DFT results

Ti5Co (space group P63/mmc), (10-10) surface, 4.7 Å film by PBEsol+DMFT → largest lasting moment of a d shell in the paramagnet 0.339 μB, largest instantaneous moment of a d shell 1.696 μB, mass enhancement of the quasiparticles 1.270